Formula	Space group	System	Theory	Remark	Result
Al3Sc	Pm-3m	B migration by the interstitial mechanism, under 1 bar each of B2H6 and H2, as if the solution stayed dilute and no compound formed	PBEsol + harmonic transition-state theory on rescaled r2SCAN geometries and vibrations	not checked against measurements	log₁₀ of the permeability Φ (atoms m⁻¹ s⁻¹) at 100 °C -13.5; log₁₀ of the permeability Φ (atoms m⁻¹ s⁻¹) at 400 °C 4.8
one Ru atom filling a single Si vacancy 0.3 Å beneath the Ni/Si-terminated (111) facet of NiSi	-	axes b < a < c, Ru relaxes off the site	RPBE on rescaled rev-vdW-DF2 geometries	the same calculation in rev-vdW-DF2 missed its lab check on pure metals; a host atom moved far off its site	ΔE_sub (Ru from Ru(s), Si to Si(s)) 1.20 eV; seg. energy (ref. like site at depth 4.9 Å, negative favors this site) -1.05 eV